When unstrained BaTiO3 (P4mm) is measured, the electron mass is 6.5 m_e. LDA gives orthorhombic perovskite barium metatitanate ((010)-plane biaxial strain: -0.75%) a CBM effective mass of 0.65 m_0.
r²SCAN predicts that HfZrGe2O8 (space group C2/m, no. 12) (+1.5% strain applied along the [010] axis) has a CBM effective mass of 0.35 m_0.
rSCAN gives SnSi4C5 (space group P3m1, no. 156) (+4.5% strain applied along the [11-20] axis) a CBM effective mass of 0.44 m_0.
PBEsol+D3(BJ) gives Cu2AlInTe4 (space group I-4) a CBM effective mass of 0.05 m_0.
Experimentally, GaP (F-43m) has an electron mass of 0.25 m_e (n-type, cyclotron mass, B along [100], pulsed-field cyclotron resonance). GGA-PBEsol predicts that wurtzite gallium monophosphide (space group P63mc, no. 186) (+1.5% strain applied along the [1-100] axis) has a CBM effective mass of 0.17 m_0.
r²SCAN gives K4SbTaO6 (space group P3, no. 143) a CBM effective mass of 1.32 m_0.
GGA-PBE gives YGa3O6 (space group R3, no. 146) a CBM effective mass of 0.28 m_0.
rVV10 predicts that SrCaS2 (space group P4/mmm, no. 123) (remark: doubtful) has a CBM effective mass of 0.43 m_0.